Within DFT (r2SCAN), the 119Sn Mössbauer resonance in Pt₃Sc₂Sn [P3̄m1, #164] is found to have an isomer shift against CaSnO3 or SnO2 (Sn) of 1.53 mm/s, a quadrupole splitting (Sn) of 0.05 mm/s, a field gradient Vzz (Sn) of -0.61 ×10²¹ V/m² and a field gradient's asymmetry (Sn) of 0.00. Within DFT (r2SCAN), the 119Sn Mössbauer resonance in Cu₂Sn₂Sr [C2/m, #12] is found to have an isomer shift against CaSnO3 or SnO2 (Sn) of 1.97 mm/s, a quadrupole splitting (Sn) of 1.91 mm/s, a field gradient Vzz (Sn) of -20.4 ×10²¹ V/m² and a field gradient's asymmetry (Sn) of 0.91. The 119Sn Mössbauer spectrum of Cs2SnSb2S6 [P-3] was studied in r2SCAN+rVV10, where its isomer shift against CaSnO3 or SnO2 (Sn) equals 1.17 mm/s, its quadrupole splitting (Sn) equals 0.11 mm/s, its field gradient Vzz (Sn) equals -1.28 ×10²¹ V/m² and its field gradient's asymmetry (Sn) equals 0.00. The 119Sn Mössbauer resonance in ordered LaRh₂Sn₀.₅Ge₁.₅ [P4̄m2, #115] was studied in DFT (r2SCAN), where its isomer shift against CaSnO3 or SnO2 (Sn) equals 1.70 mm/s, its quadrupole splitting (Sn) equals 1.18 mm/s, its field gradient Vzz (Sn) equals -14.2 ×10²¹ V/m² and its field gradient's asymmetry (Sn) equals 0.00.